Calculated properties

Nb₄Ta₃ (I4/mmm, tetragonal), (110)-oriented surface, 4.6 Å thick | r2SCAN+SOC (remark: doubtful: it includes the strain energy of another functional's geometry) | surface energy per unit area 2.37 J/m^2